Calculated properties

GGA-PBEsol predicts that GaBP₂ (R3m) (+1% equibiaxial strain in (0001)) has an atomic volume of 15.9 Å3/atom. r2SCAN+D3(BJ) predicts that Sr2ScO3H (I4mm) has a directionally averaged hole effective mass (harmonic mean) of 1.678 m₀. Stillinger-Weber (force field) predicts that Hg₃Zn₃S₄Se₂ (P3m1) has a Voigt–Reuss–Hill shear modulus of 27.54 GPa, a Young's modulus E in the Hill approximation of 73.55 GPa, an elastic stiffness c11 of 114.2 GPa, an elastic stiffness c12 of 56.43 GPa, an elastic stiffness c13 of 52.55 GPa and an elastic stiffness c33 of 117.5 GPa. DFT-LDA gives CaRhN (P4/mmm) an atomic volume of 15.2 Å3/atom.